Computed values

r2SCAN meta-GGA run on tetragonal LaThCo4B4 (P4/mmm, No. 123) finished: net magnetic moment μ = 0.00 μB per atom
r²SCAN+rVV10 run on Y2TaPdS6 (P21/c) finished: net magnetic moment μ = 0.00 μB per atom
r2SCAN meta-GGA run on orthorhombic Ti8VMo3Al4 (Pmm2, No. 25) finished: B_0 = 142 GPa
r²SCAN+rVV10 run on cubic SiF4 (silicon tetrafluoride) (I-43m, No. 217), (321) surface finished: specific surface energy = 0.12 J/m2
r2SCAN meta-GGA run on (011)-oriented orthorhombic HfTi2Cr3Ge3 surface (Pnma, No. 62) finished: specific surface energy = 1.87 J/m2
r2SCAN meta-GGA run on (100)-oriented tetragonal Li2MnGaN4 surface (I-4, No. 82), spin-restricted (remark: may be polar) finished: specific surface energy = 1.09 J/m2
r2SCAN meta-GGA run on tetragonal Mn5BeB2 (I4/mcm, No. 140) finished: shear elastic modulus = 135 GPa, modulus of elasticity = 314 GPa
r²SCAN+U run on Fe11Ti4O20 (C2/c) finished: formation energy = -2.12 eV/atom
r²SCAN+rVV10 run on monoclinic BaMgSn2Se6 (P21/c, No. 14) finished: calculated direct band gap = 1.65 eV
a test of r²SCAN+U's magnetic order (no splitting calculated) run on monoclinic La3Ni2IrO9 (C2/c, No. 15) (remark: not an altermagnet, but too close in energy to one to be ranked) finished: mean altermagnetic spin-splitting energy calculated with the HSE06 hybrid functional = 0.000 eV
r2SCAN meta-GGA run on hexagonal NbN (niobium nitride) (P-62m, No. 189) finished: net magnetic moment μ = 0.00 μB per atom
r²SCAN+rVV10 run on trigonal Ga3TiS6 (P-31m, No. 162) finished: volume = 20.8 Å³ per atom
r2SCAN meta-GGA run on cubic RbBaLuSeO6 (F-43m, No. 216) finished: shear elastic modulus = 96 GPa, modulus of elasticity = 236 GPa
r²SCAN+rVV10 run on tetragonal Pb3SnTe4 (P4/mmm, No. 123) finished: net magnetic moment μ = 0.00 μB per atom
r²SCAN+U+rVV10 run on triclinic VSeF2 (P1, No. 1) (remark: the magnetic order is undecided) finished: net magnetic moment μ = 0.49 μB per atom
r²SCAN+U run on Mg2VO4 (I41/amd) finished: volume = 10.3 Å³ per atom